First-principles data

- rhombohedral Tl₂SrSb₂Se₅ (R3m, No. 160): r²SCAN density 6.31 g/cm³, cohesive energy 3.11 eV/atom
- orthorhombic Ni₃O₄ (Cmmm, No. 65): r²SCAN density 5.84 g/cm³, cohesive energy 4.73 eV/atom
- orthorhombic ZrBeB (Pmma, No. 51): r²SCAN density 5.22 g/cm³, cohesive energy 5.84 eV/atom, states at Fermi level 0.29 per eV per atom
- tetragonal BaAuIn₃ (I4mm, No. 107): r²SCAN+rVV10 density 8.26 g/cm³, energy above competing phases -21 meV/atom, cohesive energy 3.41 eV/atom, states at Fermi level 0.37 per eV per atom